Calculated properties

formula, space group, case, method, result
La3Mg2Pd3In, Ama2, -, DFT (r2SCAN), mass per unit volume 6.88 g/cm³; cohesive energy 4.07 eV/atom; density of states at the Fermi energy 0.532 per eV per atom
rhombohedral GeS₃Y₄, R3̄m, (011̄5) surface, DFT (r2SCAN), γ_surf 0.9 J/m2